Calculated properties

Within RPBE//rev-vdW-DF2, MoO2Br2 adsorbed on Mo(110) already carrying 8.0 O adatoms per square nanometre (slab cell with a surface area of 1.12 nm²) (remark: the same calculation in rev-vdW-DF2 missed its lab check on clean surfaces; the layer rearranges into a higher form than its reference, and a lower one may exist; it may split as it lands) is found to have an adsorption energy (negative values indicate binding) of -1.37 eV and a change in adsorption energy relative to the clean surface (positive = weaker binding) of 1.93 eV.
Within RPA+rSE@PBEsol//r2SCAN+rVV10, SiMe3(NMe2) adsorbed on dried amorphous SiO2, with strained, exposed Si and 1.4 free OH per nm² (not dissociated, surface concentration 0.69E14 cm-2) (remark: not checked against measurements; one small patch, and a learned potential made the glass; the surface is metastable, as it has a lower form) is found to have an E_ads (negative for stable adsorption) of -1.91 eV.
Within r2SCAN+rVV10, O(ads) on bare MgO(100), atomic adsorption (adsorbate loading of 0.71 per nm²) (remark: not checked against measurements) is found to have an E_ads (negative for stable adsorption) of -2.17 eV and an energy of adsorption from half an isolated O2 molecule of 0.66 eV.
CO on Ni/Si-terminated NiSi(111) was studied in optB88-vdW//rev-vdW-DF2 (remark: the same calculation in rev-vdW-DF2 missed its lab check), where its adsorption energy (negative values indicate binding) equals -0.98 eV and its formation energy relative to CH4(g), H2O(g) and H2(g) equals 1.65 eV.
Within RPBE, atomic O adsorbed on Ir(111), with a quarter layer of O in fcc hollows (2×2) (adsorbate loading of 0.98 per nm²) (remark: not checked against measurements) is found to have an E_ads (negative for stable adsorption) of -4.06 eV and an energy of adsorption from half an isolated O2 molecule of -1.16 eV.
NH2 adsorbed on bare Ge(100), with buckled dimers (p(2×2)) (coverage 0.78 per nm², intact) was studied in RPBE-D3//r2SCAN+rVV10 (remark: the same calculation in r2SCAN+rVV10 missed its lab check), where its E_ads (negative for stable adsorption) equals -2.42 eV.
Within RPBE//rev-vdW-DF2, SiH2I2 adsorbed on Si-terminated ZrSi2(021) (axes c < a < b) (remark: the same calculation in rev-vdW-DF2 missed its lab check; some starts fell apart, so it may be short-lived) is found to have an adsorption energy (negative values indicate binding) of 0.38 eV and a formation energy relative to HI(g), SiH4(g) and H2(g) of -0.84 eV.
Within optB88-vdW//rev-vdW-DF2, C2H4* on Al-terminated θ-CuAl2(001) (remark: the same calculation in rev-vdW-DF2 missed its lab check) is found to have an adsorption energy (negative values indicate binding) of -1.24 eV and a formation energy ΔEf with respect to gaseous CH4 and H2 of 1.08 eV.
Within optB88-vdW//rev-vdW-DF2, SiH2Cl2(ads) on CoSi2(111) with Si termination and a precoverage of 16.1 Si/nm² (slab cell with a surface area of 1.12 nm²) (remark: the same calculation in rev-vdW-DF2 missed its lab check on clean surfaces) is found to have an adsorption energy (negative values indicate binding) of -0.41 eV and a change in adsorption energy relative to the clean surface (positive = weaker binding) of 0.03 eV.
Ru(EtCp)2 adsorbed on bare bixbyite In2O3(111) (not dissociated, surface concentration 0.56E14 cm-2) was studied in HSE06-D3//r2SCAN+rVV10 (remark: not checked against measurements), where its E_ads (negative for stable adsorption) equals -1.45 eV.
Within rev-vdW-DF2//r2SCAN+rVV10, acetic acid adsorbed on bare Si(100), with buckled dimers (p(2×2)) (not dissociated, surface concentration 0.85E14 cm-2) (remark: the same calculation in r2SCAN+rVV10 missed its lab check) is found to have an E_ads (negative for stable adsorption) of -1.38 eV.
Within rev-vdW-DF2, MeSO3H adsorbed on bare TiN(100) (coverage 0.86 per nm², intact) (remark: the same calculation in r2SCAN+rVV10 missed its lab check; at best metastable, as a reacted form is lower in r2SCAN+rVV10) is found to have an E_ads (negative for stable adsorption) of -0.81 eV.
MoO2Cl2 adsorbed on the clean GaAs(110) surface (not dissociated, surface concentration 0.74E14 cm-2) was studied in rev-vdW-DF2//r2SCAN+rVV10 (remark: the same calculation in r2SCAN+rVV10 missed its lab check), where its E_ads (negative for stable adsorption) equals -1.21 eV.
WF6 adsorbed on hydroxylated α-Al2O3(0001), with 15.3 bridging OH per nm² (coverage 0.73 per nm², intact) was studied in HSE06-D3//r2SCAN+rVV10 (remark: not checked against measurements; a bond of the surface opens), where its E_ads (negative for stable adsorption) equals -0.83 eV.
Al(CH3CH(CH2)CH3)F2 adsorbed on Al/Co-terminated CoAl(110) was studied in optB88-vdW//rev-vdW-DF2 (remark: the same calculation in rev-vdW-DF2 missed its lab check), where its adsorption energy (negative values indicate binding) equals -2.01 eV and its formation energy referenced to solid Al and gas-phase CH4, HF and H2 equals -2.43 eV.
EtSH adsorbed on 4H-SiC(0001), with one H on each top Si atom (not dissociated, surface concentration 1.02E14 cm-2) was studied in rev-vdW-DF2//r2SCAN+rVV10 (remark: not checked against measurements), where its E_ads (negative for stable adsorption) equals -0.25 eV.
Within RPA@PBEsol//r2SCAN+rVV10, SiH4 adsorbed on Ru(0001), with a full layer of H in fcc hollows (coverage 0.99 per nm², intact) (remark: not checked against measurements) is found to have an E_ads (negative for stable adsorption) of -0.16 eV.
WF6 on hydroxylated rutile SnO2(110) (4.7 terminal OH, 4.7 bridging OH per nm²) (not dissociated, surface concentration 0.78E14 cm-2) was studied in RPBE-D3//r2SCAN+rVV10 (remark: not checked against measurements; depends on the slab's thickness), where its E_ads (negative for stable adsorption) equals 0.02 eV.
CH4 adsorbed on bare monoclinic ZrO2(-111) (coverage 0.75 per nm², intact) was studied in RPBE-D3//r2SCAN+rVV10, where its E_ads (negative for stable adsorption) equals -0.22 eV.
MoO2Cl2 adsorbed on the hydroxylated anatase TiO2 (001) surface (4.7 terminal OH nm⁻²) (not dissociated, surface concentration 0.78E14 cm-2) was studied in HSE06-D3//r2SCAN+rVV10 (remark: not checked against measurements; distant slab atoms move, so it may depend on the cell's size; the real surface's reconstruction is left out), where its E_ads (negative for stable adsorption) equals -1.35 eV.
Within RPBE, Rh(111) with adsorbed H2S and no other surface species or termination layer (not dissociated, surface concentration 1.01E14 cm-2) (remark: the same calculation in r2SCAN+rVV10 missed its lab check; at best metastable, as a reacted form is lower in r2SCAN+rVV10) is found to have an E_ads (negative for stable adsorption) of -0.38 eV.
SiH4 adsorbate on an InP(100)-(2×2) slab ending in P dimers that each hold one H atom (not dissociated, surface concentration 0.72E14 cm-2) was studied in ωB97M-V//r2SCAN+rVV10 (remark: not checked against measurements), where its E_ads (negative for stable adsorption) equals -0.37 eV.
RuO4 on hydroxyl-covered monoclinic HfO2 (-111) with μ1-OH, bridging OH and H2O densities of 2.3, 2.3 and 2.3 nm⁻², respectively (not dissociated, surface concentration 0.76E14 cm-2) was studied in RPA+rSE@PBEsol//r2SCAN+rVV10 (remark: not checked against measurements; probably bound too strongly, as single excitations are large; a bond of the surface opens), where its E_ads (negative for stable adsorption) equals -1.23 eV.
Within rev-vdW-DF2, atomic Cl/Co(0001), clean surface (adsorbate loading of 1.19 per nm²) (remark: the same calculation in r2SCAN+rVV10 missed its lab check) is found to have an E_ads (negative for stable adsorption) of -3.78 eV and an energy of adsorption from half an isolated Cl2 molecule of -2.36 eV.